Computed values

| Crystal | Functional | Remark | Result |
|---|---|---|---|
| a-CoNiY (atomic ratio Co:Ni:Y = 57:27:16) | r2SCAN | a learned potential made the glass | volumetric mass density 7.754 g/cc; mean nearest-neighbour bond distance 2.661 Å; formation energy per atom -0.0134 eV per atom |
| amorphous Hf48Si25Zr17Al10 oxide | r²SCAN+rVV10 | a learned potential made the glass | volumetric mass density 6.255 g/cc; tensile modulus 116 GPa; average cation coordination 5.45; mean nearest-neighbour bond distance 1.995 Å; formation energy per atom -3.44 eV per atom |
| amorphous Ga46Sn31In23 oxide | r²SCAN+rVV10 | a learned potential made the glass | volumetric mass density 6.072 g/cc; tensile modulus 122 GPa; average cation coordination 5.22; mean nearest-neighbour bond distance 2.019 Å; formation energy per atom -1.87 eV per atom |
| non-crystalline Ta24.7Al3Hf2.1O70.3 | r²SCAN+rVV10 | a learned potential made the glass | volumetric mass density 7.378 g/cc; tensile modulus 99.1 GPa; average cation coordination 5.50; mean nearest-neighbour bond distance 1.952 Å; formation energy per atom -3.07 eV per atom |
| non-crystalline Al–Sc–O–N (30 at.% Al, 14.8 at.% Sc, 31.5 at.% O and 23.8 at.% N) | r²SCAN+rVV10 | a learned potential made the glass | volumetric mass density 3.312 g/cc; tensile modulus 162 GPa; average cation coordination 4.60; mean nearest-neighbour bond distance 1.960 Å; formation energy per atom -2.53 eV per atom |
| amorphous Ge18S82 | r²SCAN+rVV10 | a learned potential made the glass | volumetric mass density 2.361 g/cc; tensile modulus 10.9 GPa; CN_avg 2.36; mean nearest-neighbour bond distance 2.171 Å; formation energy per atom -0.111 eV per atom |
| non-crystalline Al–Si–O–N (19.2 at.% Al, 18.5 at.% Si, 55.5 at.% O and 6.9 at.% N) | a learned potential | - | volumetric mass density 2.634 g/cc; atomic number density ρ_0 78.50 atoms/nm³; mean coordination of the cations 4.166 |
| non-crystalline Al20.3K11Si7.1Sr5.7O55.8 | r²SCAN+rVV10 | a learned potential made the glass | volumetric mass density 2.823 g/cc; tensile modulus 66.2 GPa; average cation coordination 5.06; mean nearest-neighbour bond distance 2.259 Å; formation energy per atom -3.02 eV per atom |
| non-crystalline GeSbSe (atomic ratio Ge:Sb:Se = 23:23:54) | r²SCAN+rVV10 | a learned potential made the glass | volumetric mass density 4.942 g/cc; tensile modulus 21.6 GPa; CN_avg 2.75; mean nearest-neighbour bond distance 2.542 Å; formation energy per atom -0.145 eV per atom |
| non-crystalline Ga15.4In15.4Si7.7O61.5 | r²SCAN+rVV10 | a learned potential made the glass | volumetric mass density 5.299 g/cc; tensile modulus 97.8 GPa; average cation coordination 4.83; mean nearest-neighbour bond distance 1.968 Å; formation energy per atom -2.12 eV per atom |
| amorphous Si83Al17 oxide | r²SCAN+rVV10 | a learned potential made the glass | volumetric mass density 2.295 g/cc; tensile modulus 70.7 GPa; average cation coordination 4.00; mean nearest-neighbour bond distance 1.639 Å; formation energy per atom -2.97 eV per atom |
| non-crystalline Ta22.6La5.8Si2.1O69.5 | r²SCAN+rVV10 | a learned potential made the glass | volumetric mass density 7.261 g/cc; tensile modulus 91.4 GPa; average cation coordination 5.98; mean nearest-neighbour bond distance 2.087 Å; formation energy per atom -3.18 eV per atom |